Task: estimate the r2SCAN result for an H atom (neighbours Ga at 1.59 Å (which has 3 O), In at 2.36 Å (4 O); nearest O at 2.55 and 2.58 Å) at an O vacancy holding one H (charge +1; as H on metal; the missing O was bonded to 2 In, 1 Ga and 1 Zn; nearest metals Ga at 1.8 Å, Zn at 2.2 Å, In at 2.6 Å, In at 2.8 Å and Ga at 3.3 Å) in amorphous InGaZnO4 (cooled at 270 K/ps) (remark: such values missed their lab check, which had only other elements; a learned potential made the glass).
Answer: C_Q(²H) 0.066 MHz and η_Q 0.14

Task: estimate the LAK on r²SCAN geometries result for an H atom (neighbours Zn at 1.70 Å (which has 3 O), Zn at 1.87 Å (4 O); nearest O at 2.67 and 2.73 Å) at an O vacancy holding two H (charge 0; as two H on metals; the missing O was bonded to 1 In and 3 Zn; nearest metals Zn at 1.9 Å, Zn at 2.1 Å, In at 2.1 Å, Zn at 2.8 Å and Zn at 3.3 Å) in amorphous In-Ga-Zn oxide (In:Ga:Zn = 3:1:1) (remark: such values missed their lab check, which had only other elements; a learned potential made the glass).
Answer: C_Q(²H) 0.061 MHz and η_Q 0.17

Task: estimate the HSE06 on r²SCAN geometries result for an H atom (neighbours Zn at 1.74 Å (which has 3 O), Zn at 1.78 Å (3 O), In at 2.27 Å (4 O); nearest O at 2.60 and 2.77 Å) at an O vacancy holding one H (charge -1; as H on metal; the missing O was bonded to 2 In and 2 Zn; nearest metals Zn at 1.8 Å, Zn at 1.9 Å, In at 2.1 Å, In at 2.5 Å and Zn at 3.6 Å) in amorphous In-Ga-Zn-O (In:Ga:Zn = 4:2:3) (remark: such values missed their lab check, which had only other elements; a learned potential made the glass; it may ionize in a larger cell; metals trap two of the electrons, and in HSE06 such forms are almost never as stable as charge +1).
Answer: C_Q(²H) -0.038 MHz and η_Q 0.86

Task: estimate the r2SCAN result for an H atom (of a hydroxyl; nearest O at 0.975 and 2.08 Å; its O has Zn at 2.00 Å (which has 4 O), Ga at 2.01 Å (6 O), In at 2.31 Å (6 O)) at interstitial H (charge -1; as a hydroxyl; nearest metals Ga at 2.4 Å, In at 2.4 Å, Zn at 2.5 Å, Zn at 2.7 Å and In at 3.1 Å) in amorphous In-Ga-Zn-O (In:Ga:Zn = 2:2:1) (remark: such values missed their lab check, which had only other elements; a learned potential made the glass; metals trap two of the electrons, and in HSE06 such forms are almost never as stable as charge +1; includes a lasting rearrangement of the glass).
Answer: C_Q(²H) 0.263 MHz and η_Q 0.02

Q: What does HSE06 on r²SCAN geometries give for an H atom (neighbours In at 1.89 Å (which has 4 O), In at 1.93 Å (5 O); nearest O at 2.55 and 2.57 Å; H at 2.07 Å) at an O vacancy holding two H (charge 0; as two H on metals; the missing O was bonded to 2 In, 1 Ga and 1 Zn; nearest metals Ga at 2.2 Å, Zn at 2.2 Å, In at 2.2 Å, In at 2.3 Å and In at 3.6 Å) in amorphous In-Ga-Zn-O (In:Ga:Zn = 10:1:1) (remark: such values missed their lab check, which had only other elements; a learned potential made the glass)?
A: The C_Q(²H) is 0.043 MHz and the η_Q is 0.63.

Q: What does LAK on r²SCAN geometries give for an H atom (neighbours Ga at 1.66 Å (which has 4 O), In at 1.96 Å (5 O); nearest O at 2.58 and 2.58 Å) at an O vacancy holding one H (charge +1; as H on metal; the missing O was bonded to 3 In and 1 Ga; nearest metals Ga at 1.9 Å, In at 2.2 Å, In at 2.5 Å, In at 2.8 Å and In at 3.2 Å) in amorphous In-Ga oxide (In:Ga = 1:1) (remark: such values missed their lab check, which had only other elements; a learned potential made the glass)?
A: The C_Q(²H) is 0.063 MHz and the η_Q is 0.45.

Task: estimate the HSE06 on r²SCAN geometries result for an H atom (neighbours Zn at 1.64 Å (which has 3 O), Zn at 1.71 Å (3 O); nearest O at 2.54 and 2.58 Å) at interstitial H (charge -1; as H on metal; nearest metals Zn at 1.6 Å, Zn at 1.7 Å, Zn at 2.4 Å, Zn at 2.6 Å and Zn at 3.1 Å) in amorphous In-Zn oxide (In:Zn = 1:5) (remark: such values missed their lab check, which had only other elements; a learned potential made the glass; usually not the lowest form at this charge).
Answer: C_Q(²H) 0.081 MHz and η_Q 0.11

Task: estimate the r2SCAN result for an H atom (neighbours Ga at 1.65 Å (which has 4 O), In at 2.13 Å (5 O), In at 2.44 Å (5 O); nearest O at 2.39 and 2.41 Å) at interstitial H (charge -1; as H on metal; nearest metals Ga at 1.7 Å, In at 2.1 Å, In at 2.4 Å, Zn at 2.8 Å and In at 3.0 Å) in amorphous In-Ga-Zn-O (In:Ga:Zn = 1:2:1) (remark: such values missed their lab check, which had only other elements; a learned potential made the glass; usually not the lowest form at this charge; includes a lasting rearrangement of the glass).
Answer: C_Q(²H) 0.041 MHz and η_Q 0.84

Q: What does r2SCAN give for an H atom (of a hydroxyl; nearest O at 1.002 and 1.61 Å; its O has Zn at 2.14 Å (which has 4 O), In at 2.20 Å (6 O), In at 2.40 Å (6 O)) at interstitial H (charge -1; as a hydroxyl; nearest metals In at 2.2 Å, Zn at 2.4 Å, Zn at 2.5 Å, In at 2.5 Å and In at 2.9 Å) in amorphous In-Ga-Zn oxide (In:Ga:Zn = 5:1:6) (remark: such values missed their lab check, which had only other elements; a learned potential made the glass; metals trap two of the electrons, and in HSE06 such forms are almost never as stable as charge +1; includes a lasting rearrangement of the glass)?
A: The C_Q(²H) is 0.185 MHz and the η_Q is 0.10.

Task: estimate the LAK on r²SCAN geometries result for an H atom (of a hydroxyl; nearest O at 1.002 and 1.64 Å; its O has Zn at 2.00 Å (which has 4 O), Zn at 2.03 Å (4 O), Zn at 2.08 Å (6 O)) at interstitial H (charge +1; as a hydroxyl; nearest metals Zn at 2.4 Å, Zn at 2.4 Å, Zn at 2.5 Å, Zn at 2.7 Å and Zn at 2.8 Å) in amorphous In-Ga-Zn-O (In:Ga:Zn = 1:1:4) (remark: such values missed their lab check, which had only other elements; a learned potential made the glass).
Answer: C_Q(²H) 0.186 MHz and η_Q 0.01

Q: What does r2SCAN give for an H atom (of a hydroxyl; nearest O at 1.022 and 1.53 Å; its O has Zn at 2.04 Å (which has 4 O), In at 2.14 Å (6 O), Ga at 2.18 Å (5 O)) at interstitial H (charge +1; as a hydroxyl; nearest metals Zn at 2.4 Å, Ga at 2.5 Å, In at 2.6 Å, In at 2.7 Å and In at 2.7 Å) in amorphous In-Ga-Zn-O (In:Ga:Zn = 2:1:1) (remark: such values missed their lab check, which had only other elements; a learned potential made the glass)?
A: The C_Q(²H) is 0.142 MHz and the η_Q is 0.06.

Task: estimate the LAK on r²SCAN geometries result for an H atom (of a hydroxyl; nearest O at 0.995 and 1.71 Å; its O has In at 2.17 Å (which has 6 O), In at 2.35 Å (6 O)) at interstitial H (charge +1; as a hydroxyl; nearest metals In at 2.4 Å, In at 2.4 Å, In at 2.8 Å, In at 2.9 Å and In at 3.3 Å) in amorphous In2O3 (remark: such values missed their lab check, which had only other elements; a learned potential made the glass).
Answer: C_Q(²H) 0.204 MHz and η_Q 0.09

Task: estimate the HSE06 on r²SCAN geometries result for an H atom (of a hydroxyl; nearest O at 0.978 and 2.14 Å; its O has In at 2.18 Å (which has 5 O), In at 2.30 Å (6 O), In at 2.63 Å (6 O)) at interstitial H (charge +1; as a hydroxyl; nearest metals Zn at 2.7 Å, In at 2.7 Å, In at 2.9 Å, Zn at 3.0 Å and In at 3.2 Å) in amorphous In-Zn-O with In:Zn = 2:1 (remark: such values missed their lab check, which had only other elements; a learned potential made the glass).
Answer: C_Q(²H) 0.261 MHz and η_Q 0.02

Task: estimate the HSE06 on r²SCAN geometries result for an H atom (neighbours Ga at 1.60 Å (which has 4 O), Ga at 2.14 Å (5 O), Ga at 2.19 Å (4 O); nearest O at 2.54 and 2.56 Å; H at 2.15 Å) at an O vacancy holding two H (charge 0; as two H on metals; the missing O was bonded to 3 Ga; nearest metals Ga at 1.7 Å, Ga at 1.9 Å, Ga at 2.1 Å, Ga at 2.9 Å and Ga at 3.2 Å) in glassy Ga2O3 (remark: such values missed their lab check, which had only other elements; a learned potential made the glass).
Answer: C_Q(²H) 0.071 MHz and η_Q 0.20

Task: estimate the LAK on r²SCAN geometries result for an H atom (neighbours Zn at 1.58 Å (which has 4 O); nearest O at 2.56 and 2.56 Å) at interstitial H (charge -1; as H on metal; nearest metals Zn at 1.6 Å, Ga at 2.2 Å, Zn at 2.7 Å, Ga at 2.9 Å and In at 3.0 Å) in amorphous In-Ga-Zn oxide (In:Ga:Zn = 1:3:2) (remark: such values missed their lab check, which had only other elements; a learned potential made the glass; usually not the lowest form at this charge).
Answer: C_Q(²H) 0.071 MHz and η_Q 0.08

Q: What does HSE06 on r²SCAN geometries give for an H atom (neighbours In at 1.79 Å (which has 5 O); nearest O at 2.85 and 2.90 Å) at an O vacancy holding one H (charge +1; as H on metal; the missing O was bonded to 3 In; nearest metals In at 2.0 Å, In at 2.3 Å, In at 2.5 Å, Zn at 3.6 Å and In at 3.7 Å) in amorphous In-Ga-Zn oxide (In:Ga:Zn = 3:1:2) (remark: such values missed their lab check, which had only other elements; a learned potential made the glass)?
A: The C_Q(²H) is 0.053 MHz and the η_Q is 0.08.